When hole carriers in GeIr2Se5 (P2/m, #10) is calculated with r²SCAN + spin-orbit coupling (remark: The undoped crystal's own electrons and holes change the coefficient by 10 μV/K or more up to 10¹⁸ per cm³ at 600 K and up to 10¹⁹ at 900 K, and the second set's often at heavier doping and lower temperature too. Those values, of which some even have their sign reversed, hang on the gap, and on giving electrons and holes the same relaxation time. r2SCAN usually makes a gap too narrow. HSE06 gives these bands a gap of 1.30 eV), the S at carrier concentration 1e+18 cm⁻³ and T = 600 K is 687 μV/K, the S at carrier concentration 1e+19 cm⁻³ and T = 600 K is 546 μV/K, the S at carrier concentration 1e+20 cm⁻³ and T = 600 K is 348 μV/K and the S at carrier concentration 1e+21 cm⁻³ and T = 600 K is 152 μV/K.

We ran HSE06 + spin-orbit coupling on CB electrons in Li6O5PCl (F-43m, #216) and found that its S at carrier concentration 1e+18 cm⁻³ and T = 600 K is -513 μV/K, its S at carrier concentration 1e+19 cm⁻³ and T = 600 K is -317 μV/K and its S at carrier concentration 1e+20 cm⁻³ and T = 600 K is -138 μV/K.

When holes in CaGa2O4 (Pna21) is calculated with r²SCAN + spin-orbit coupling (remark: The holes are so heavy that they may hop rather than move in bands, which the calculation assumes), the S at carrier concentration 1e+18 cm⁻³ and T = 600 K is 818 μV/K, the S at carrier concentration 1e+19 cm⁻³ and T = 600 K is 619 μV/K, the S at carrier concentration 1e+20 cm⁻³ and T = 600 K is 421 μV/K and the S at carrier concentration 1e+21 cm⁻³ and T = 600 K is 222 μV/K.

When holes in Sc2(SeO3)3 (P63/m) is calculated with HSE06 + spin-orbit coupling (remark: The holes are so heavy that they may hop rather than move in bands, which the calculation assumes), the S at carrier concentration 1e+18 cm⁻³ and T = 600 K is 806 μV/K, the S at carrier concentration 1e+19 cm⁻³ and T = 600 K is 607 μV/K, the S at carrier concentration 1e+20 cm⁻³ and T = 600 K is 409 μV/K and the S at carrier concentration 1e+21 cm⁻³ and T = 600 K is 207 μV/K.

When holes in Bi12TiO20 (I23) is calculated with r²SCAN + spin-orbit coupling, the S at carrier concentration 1e+18 cm⁻³ and T = 600 K is 720 μV/K, the S at carrier concentration 1e+19 cm⁻³ and T = 600 K is 521 μV/K, the S at carrier concentration 1e+20 cm⁻³ and T = 600 K is 325 μV/K and the S at carrier concentration 1e+21 cm⁻³ and T = 600 K is 147 μV/K.

We ran r²SCAN + spin-orbit coupling on hole carriers in Ba3AsN (P63/mmc, #194) (remark: The undoped crystal's own electrons and holes change the coefficient by 10 μV/K or more up to 10¹⁸ per cm³ at 900 K, and the second set's often at heavier doping and lower temperature too. Those values hang on the gap, and on giving electrons and holes the same relaxation time. r2SCAN usually makes a gap too narrow. HSE06 gives these bands a gap of 1.40 eV) and found that its S at carrier concentration 1e+18 cm⁻³ and T = 600 K is 478 μV/K, its S at carrier concentration 1e+19 cm⁻³ and T = 600 K is 287 μV/K, its S at carrier concentration 1e+20 cm⁻³ and T = 600 K is 142 μV/K and its S at carrier concentration 1e+21 cm⁻³ and T = 600 K is 100 μV/K.

We ran HSE06 + spin-orbit coupling on hole carriers in CuPN2 (I-42d, #122) and found that its S at carrier concentration 1e+18 cm⁻³ and T = 600 K is 848 μV/K, its S at carrier concentration 1e+19 cm⁻³ and T = 600 K is 649 μV/K, its S at carrier concentration 1e+20 cm⁻³ and T = 600 K is 451 μV/K and its S at carrier concentration 1e+21 cm⁻³ and T = 600 K is 258 μV/K.

When hole carriers in VTaO5 (P4/n, #85) is calculated with r²SCAN + spin-orbit coupling, the S at carrier concentration 1e+18 cm⁻³ and T = 600 K is 805 μV/K, the S at carrier concentration 1e+19 cm⁻³ and T = 600 K is 606 μV/K, the S at carrier concentration 1e+20 cm⁻³ and T = 600 K is 408 μV/K and the S at carrier concentration 1e+21 cm⁻³ and T = 600 K is 211 μV/K.

When hole carriers in vacancy-ordered double perovskite PtCs2Br6 is calculated with r²SCAN + spin-orbit coupling (remark: The undoped crystal's own electrons and holes change the coefficient by 10 μV/K or more up to 10¹⁸ per cm³ at 900 K, and the second set's often at heavier doping and lower temperature too. Those values hang on the gap, and on giving electrons and holes the same relaxation time. r2SCAN usually makes a gap too narrow. HSE06 gives these bands a gap of 2.20 eV), the S at carrier concentration 1e+18 cm⁻³ and T = 600 K is 807 μV/K, the S at carrier concentration 1e+19 cm⁻³ and T = 600 K is 609 μV/K, the S at carrier concentration 1e+20 cm⁻³ and T = 600 K is 412 μV/K and the S at carrier concentration 1e+21 cm⁻³ and T = 600 K is 221 μV/K.

When CB electrons in AgPS3 (C2/m, #12) is calculated with r²SCAN + spin-orbit coupling, the S at carrier concentration 1e+18 cm⁻³ and T = 600 K is -644 μV/K, the S at carrier concentration 1e+19 cm⁻³ and T = 600 K is -446 μV/K, the S at carrier concentration 1e+20 cm⁻³ and T = 600 K is -253 μV/K and the S at carrier concentration 1e+21 cm⁻³ and T = 600 K is -100 μV/K.

When electrons in Bi12SiO20 (I23) is calculated with HSE06 + spin-orbit coupling, the S at carrier concentration 1e+18 cm⁻³ and T = 600 K is -628 μV/K, the S at carrier concentration 1e+19 cm⁻³ and T = 600 K is -430 μV/K, the S at carrier concentration 1e+20 cm⁻³ and T = 600 K is -237 μV/K and the S at carrier concentration 1e+21 cm⁻³ and T = 600 K is -77 μV/K.

When electrons in K3HSe2O8 (C2/c) is calculated with HSE06 + spin-orbit coupling, the S at carrier concentration 1e+18 cm⁻³ and T = 600 K is -508 μV/K, the S at carrier concentration 1e+19 cm⁻³ and T = 600 K is -312 μV/K and the S at carrier concentration 1e+20 cm⁻³ and T = 600 K is -136 μV/K.